Simulation summary

## (0001) face of beta-Si₃N₄ carrying 6.0 NH₂ and 6.0 NH groups per square nanometer, etch step (*N)2(*NH)Zr(NH2) + HF(g) + H2O(g) → (*N)2(*NH)ZrF + H2O(g) + NH3(g) (HF replacing NH2, with H2O as the proton's relay; Zr in place of the reacting Si atom; the site also has a dative bond to *NH), periodic slab with a lateral area of 1.50 nm²
r²SCAN+rVV10 results
remark: the saddle covers only a later part of the step; the saddle may be that of another motion
change in the cell's outward dipole (at the transition state, from the surface before the step): 0.10 e Å

## amorphous oxide of In and Zn in the atomic ratio 1:2, Zn atom (bonded to 3 O; to 4 O without the defect; 2.04 Å from the defect) at an O vacancy (charge 0; the missing O was bonded to 5 Zn; nearest metals Zn at 1.7 Å, Zn at 1.8 Å, Zn at 2.0 Å, Zn at 2.1 Å and Zn at 2.5 Å)
LAK on r²SCAN geometries results
remark: such values missed their lab check; a learned potential made the glass; it may ionize in a larger cell
quadrupole coupling C_Q of ⁶⁷Zn: 27.9 MHz

## SiO₂/Si₀.₇₅Ge₀.₂₅(001) strained to Si, Si dangling bond (backed by two Si and one Ge, a centre of the Pb family) with P in place of the Si near the interface, 0.9 Å deep in Si₀.₇₅Ge₀.₂₅, measured from interface 1
HISS results
remark: one site in one model; not checked against measurements
passivation reaction energy (negative if exothermic) exchanging atoms with black P and Si (Fermi level at mid-gap of Si0.75Ge0.25): -1.61 eV

## AlN(101̄0) surface with every topmost Al capped by one OH and every topmost N by one H, Cl atom (bonded to Zr; one of 4 alike) of intact adsorbed ZrCl4, at a coverage of 1.08/nm²
r²SCAN ΔSCF on r²SCAN+rVV10 geometries results
remark: not checked against measurements; the surface is metastable, as it has a lower form
core-level Cl 2p3/2 binding-energy shift (relative to Cl bonded to Zr in gaseous ZrCl4): -2.81 eV
initial-state part of the Cl 2p3/2 shift (relative to Cl bonded to Zr in gaseous ZrCl4): -1.87 eV
final-state (screening) part of the Cl 2p3/2 shift (relative to Cl bonded to Zr in gaseous ZrCl4): -0.94 eV

## a free-standing (0001) film of 10 cation layers cut from wurtzite (P63mc) ZnO, 2×2 cell, with 2 × (F⁻ added on the positive face and H⁺ added on the negative face) per 36 Å² cell
r²SCAN+rVV10 results
remark: not checked against measurements; sensitive to the arrangement of H; the k-mesh can miss a band edge
electron affinity (from the bulk band edge, polarization's positive face): 5.96 eV
electron affinity (from the bulk band edge, polarization's negative face): 3.47 eV

## zircon-type ZrSiO₄, (N(O) + N(O)) complex, charge -1, spin 1/2, about C1 symmetry, nucleus: Zr with 7 O at 2.12 to 2.35 Å and 1 N at 2.19 Å, 4.77 Å from the atom with the most spin
r²SCAN on HSE06 geometries results
remark: this charge is never the stable one; the isotropic part is numerically unsure by about 3 MHz; the isotropic part lacks core polarization; in a test radical the isotropic part was over 25% off the all-electron value
isotropic ⁹¹Zr hyperfine coupling a: -11.7 MHz

## vapor-phase oxidative addition (OA) step Pt(CH₃)₂(CO) + HBr → PtH(CH₃)₂Br(CO)
r²SCAN-D4//ωB97X-D3(BJ) results
remark: the same calculation in ωB97M-V missed its lab check on transition metals' reaction enthalpies; a species has a lower, rearranged form
reaction enthalpy at 298 K: -71.4 kJ/mol

## ordered In₀.₂₅Al₀.₇₅As in P4̄3m, no. 215, Sr(In) center, ordered phase of the alloy
HSE results
remark: not checked against measurements
highest stable charge: 1 e
lowest stable charge: -1 e